DFT results

BiSbSeTe2 [C2/m], two-dimensional structure, number of layers: 1 by PBE+D3(BJ) → cleavage energy Ecl 0.44 J/m2
SiO2 [Pna2_1], (0 1 0) slab, 10.6 Å thick by BKS (force field) (remark: doubtful) → surface energy σ 2.79 J/m2 [experimental value: SiO2 (amorphous): mean surface energy 0.259 J/m² (296 K, heat of solution)]
Hf2S3Se [Cm] by DFT (LDA) (remark: doubtful: it includes the strain energy of another functional's geometry) → E_form -1.68 eV/atom
ReSTe [F-43m], (0 0 1) slab, 10.2 Å thick by DFT-r2SCAN → workfunction 4.74 eV
zinc-blende InSb [F-43m], (110) surface, 11.7 Å film by DFT-r2SCAN → surface energy σ 0.45 J/m2
rock salt PbSe by mBJ → computed largest energy gap near the Fermi level 0.980 eV, computed energy separation between the highest filled and lowest empty states 0.980 eV [experimental value: band gap 0.27 eV (approximate)]
SiGe [P3m1], (11-20) slab, H-passivated thin film, t = 7.9 Å by PBEsol0 → VBM depth below vacuum 5.34 eV
portlandite CaH2O2, two-dimensional structure, number of layers: 1 by PBE0@PBE → computed direct gap Eg,dir 6.083 eV